{"compound": "hydroxyl-terminated monoclinic HfO₂(1̄11) with 2.3 terminal and 2.3 bridged OH per nm²", "system": "band of the antisymmetric Si-Cl stretch of Cl bonded to Hf and Si (one mode per cell) at the reacting site after the step O-H* + Si(nPr)Cl3 → O-Si(nPr)Cl2* + HCl, supercell cross-section 1.3 nm²", "method": "rev-vdW-DF2", "remark": "not checked against measurements; the product may have lower forms", "infrared intensity (per cell, field normal to the surface) [km/mol]": 3.7}
{"compound": "amorphous InGaZnO₄ with 6.9 OH/nm²", "system": "band of the Ga-C stretch of CH3 bonded to Ga (one mode per cell) at the reacting site after the step O-GaMe2* + H2O → O-GaMe(OH)* + CH4 (earlier: GaMe3 binds at O-H and loses Me as CH4), supercell cross-section 1.2 nm²", "method": "PBEsol", "remark": "not checked against measurements; one small patch, and a learned potential made the glass; the product may have lower forms; rough, from few k-points", "infrared intensity (per cell, summed over both in-plane directions) [km/mol]": 19}
{"compound": "bare Ta(110)", "system": "band of the bend of CH bonded to two C and two Ta (the 2nd highest in wavenumber of 9 such; 2 modes per cell) at the reacting site after the step RuCp2 → Ru(C5H5)* + C5H5*, 1.2 nm² cell", "method": "PBEsol", "remark": "not checked against measurements; the product may have lower forms", "infrared intensity (per cell, field normal to the surface) [km/mol]": 0.0}
{"compound": "α-cristobalite SiO2(101) with 4.9 single silanols per nm²", "system": "band of the C-H stretch of CH bonded to two C and Ru (mixed with the antisymmetric C-H stretch of CH3 bonded to C; one mode per cell) at the reacting site after the step O-H* + Ru(EtCp)(dmpd) → O-Ru(dmpd)* + EtCpH (dmpd = 2,4-dimethylpentadienyl), 1.6 nm² cell", "method": "r2SCAN+rVV10", "remark": "not checked against measurements; the product may have lower forms", "infrared intensity (per cell, field normal to the surface) [km/mol]": 8.5}
{"compound": "otherwise H-saturated Si(111) surface", "system": "band of the Si-H stretch of SiH bonded to three Si (2 modes per cell) beside the reacting site before the step SiH2Cl2(g) → SiHCl2* + H* (at two neighbouring top atoms (bare Si and bare Si)), supercell cross-section 1.2 nm²", "method": "r2SCAN+rVV10", "remark": "not checked against measurements", "infrared intensity (per cell, field normal to the surface) [km/mol]": 29}
{"compound": "clean Mo(110)", "system": "band of the up-and-down vibration of H bonded to three Mo (mixed with the in-plane vibration of H bonded to three Mo; one mode per cell) at the reacting site after the step NH3 → NH2* + H* (NH3 dissociates at a bond to H), supercell cross-section 1.1 nm²", "method": "rev-vdW-DF2", "remark": "not checked against measurements; the product may have lower forms", "infrared intensity (per cell, field normal to the surface) [km/mol]": 0.4}
{"compound": "hydroxylated α-Al₂O₃(0001) (15.3 bridging OH/nm²)", "system": "band of the bend of OH bonded to two Al (mixed with the bend of OH bonded to two Al and Mo; the 4th highest in wavenumber of 7 such; one mode per cell) at the reacting site before the step O-H* + (O)2MoF4* → (O)3MoF3* + HF (earlier: MoF6 binds at O-H and loses F as HF, then the grafted group loses F as HF to another O-H), supercell cross-section 1.4 nm²", "method": "rev-vdW-DF2", "remark": "not checked against measurements", "infrared intensity (per cell, field normal to the surface) [km/mol]": 12}
{"compound": "Si0.5Ge0.5(100), with OH on each dimer's Si and H on its Ge, on alternate sides of the row", "system": "band of the symmetric Si-C stretch of CH3 bonded to Si (mixed with the symmetric Si-O stretch of O bonded to two Si; the higher in wavenumber of 2 such; one mode per cell) at the reacting site after the step O-H* + SiMe3(NMe2) → O-SiMe3* + HNMe2, 1.2 nm² cell", "method": "rev-vdW-DF2", "remark": "not checked against measurements; one random arrangement of the alloy; the product may have lower forms", "infrared intensity (per cell, field normal to the surface) [km/mol]": 0.1}
{"compound": "p(2×2) buckled-dimer reconstruction of clean Ge(100)", "system": "band of the Mo-O stretch of O bonded to Ge and Mo (one mode per cell) at the reacting site after the step MoO2Cl2 → MoO2Cl* + Cl*, supercell cross-section 1.3 nm²", "method": "PBEsol", "remark": "not checked against measurements; the product may have lower forms", "infrared intensity (per cell, field normal to the surface) [km/mol]": 0.2}
{"compound": "clean Rh(111)", "system": "band of the antisymmetric Rh-O stretch of O bonded to three Rh (2 modes per cell) at the reacting site after the step OMe* → O* + CH3* (earlier: OMe is adsorbed alone), supercell cross-section 1.0 nm²", "method": "r2SCAN+rVV10", "remark": "not checked against measurements; the product may have lower forms", "infrared intensity (per cell, field normal to the surface) [km/mol]": 0.0}
{"compound": "(0001) surface of β-Si₃N₄ bearing 6.0 NH₂ and 6.0 NH per square nanometer", "system": "band of the twist of NH2 bonded to Hf and Si (mixed with the rock of NH2 bonded to Hf and Si; the lower in wavenumber of 2 such; one mode per cell) at the reacting site before the step N-H* + N-Hf(NH2)3* → (N)2Hf(NH2)2* + NH3 (earlier: HfCl4 binds at N-H and loses Cl as HCl, then NH3 replaces the grafted group's Cl with NH2, releasing HCl (three times)), supercell cross-section 1.5 nm²", "method": "PBEsol", "remark": "not checked against measurements", "infrared intensity (per cell, field normal to the surface) [km/mol]": 14}
{"compound": "clean Al(111)", "system": "band of the C-O stretch of CO bonded to Ru (the lower in wavenumber of 2 such; one mode per cell) at the reacting site after the step Ru(dmbd)(CO)3 → Ru(dmbd)(CO)2* + CO* (dmbd = 2,3-dimethylbutadiene), supercell cross-section 1.1 nm²", "method": "r2SCAN+rVV10", "remark": "not checked against measurements; the product may have lower forms", "infrared intensity (per cell, field normal to the surface) [km/mol]": 0.6}
{"compound": "O/Ru(0001) at θ = 1/4 ML, hcp hollow sites, (2×2)", "system": "band of the C-H stretch of CH bonded to two C and Pt (the lower in wavenumber of 2 such; one mode per cell) at the reacting site after the step Pt(MeCp)Me3 → Pt(MeCp)Me2* + Me*, supercell cross-section 1.0 nm²", "method": "rev-vdW-DF2", "remark": "not checked against measurements; the product may have lower forms", "infrared intensity (per cell, field normal to the surface) [km/mol]": 0.2}
{"compound": "hydroxylated h-La₂O₃(0001) slab carrying 10.0 OH groups per nm²", "system": "band of the O-H stretch of OH bonded to three La (the higher in wavenumber of 2 such; one mode per cell) at the reacting site before the step O-H* + O-HfCl3* → (O)2HfCl2* + HCl (earlier: HfCl4 binds at O-H and loses Cl as HCl), supercell cross-section 1.2 nm²", "method": "PBEsol", "remark": "not checked against measurements; one of several forms of this termination", "infrared intensity (per cell, field normal to the surface) [km/mol]": 12}